Computed values

We ran r2SCAN+D4 on Se$_2$S in C2, #5 and found that its enthalpy of formation is 0.00 eV per atom. We ran DFT (r2SCAN) on TiZrSi2 in C2/m and found that its enthalpy of formation is -0.49 eV per atom.